clean m-HfO2(001), C atom (bonded to 3 H and Si; one of 3 alike) of intact adsorbed SiHMe3, surface coverage 0.95 nm⁻²
functional: PBEsol ΔSCF on r2SCAN+rVV10 geometries
remark: not checked against measurements; the surface is metastable, as it has a lower form; at best metastable, as a reacted form is lower
core-level C 1s binding-energy shift (relative to C bonded to 3 H and Si in gaseous SiHMe3): -0.06 eV

(0001)-oriented α-Al2O3 with its surface hydroxylated to 15.3 bridging OH per nm², C atom (in a molecule with no bond to the surface; bonded to 2 H, C and P) of intact adsorbed BuPO3H2, surface coverage 0.73 nm⁻²
functional: HSE06 ΔSCF on r2SCAN+rVV10 geometries
remark: not checked against measurements
core-level C 1s binding-energy shift (relative to C bonded to 2 H, C and P in gaseous BuPO3H2): -1.30 eV